formula, functional, remark, result
PdCu contact on β-Ga2O3 (100), r2SCAN, -, interface energy 1.92 J/m²
LaPd3 contact on SiGe (100), r²SCAN with HSE06 band edges, this method failed its lab check, electron barrier 0.62 eV; hole barrier 0.41 eV
P6/mmm YSi2 (11-20)/Pm-3m HfRu (111), r²SCAN+rVV10, -, work of separation 3.94 J/m²; shortest distance across 2.37 Å; contact potential -0.39 eV
F-43m TbNiSb (110) deposited on Fdd2 Ba3P4 (100), r²SCAN+rVV10 with HSE06 band edges, 4f levels left out, valence offset (film less substrate) 0.44 eV; conduction offset (film less substrate) -0.18 eV
F-43m TiPtGe (100)/Pnma SrHfO3 (010), r²SCAN+rVV10, -, work of separation 1.61 J/m²; shortest distance across 2.09 Å; interface dipole 1.42 eV
C2/m Y2Si2O7 (110)/R-3m Ba2NF (0001), r²SCAN+rVV10, -, work of separation 1.18 J/m²; shortest distance across 2.16 Å; interface dipole 0.27 eV
Rh impurity in Au at T = 550 K, r2SCAN, -, free energy of segregation to grain boundaries -0.044 eV; segregation energy at the deepest site 0.045 eV; volume added per dissolved atom -4.059 Å³
bilayer FeCl3, r²SCAN+rVV10, -, work of separation 0.191 J/m²; shear stiffness 10.3 GPa/nm; gap between the layers' outermost nuclei 3.077 Å